First-principles data

At the r²SCAN level, Sr18NiTi6Ge2O36 (Fmmm, no. 69) shows a density of 5.22 g/cm3, an energy above the convex hull of competing phases of 23 meV atom⁻¹ and a cohesive energy of 5.85 eV per atom.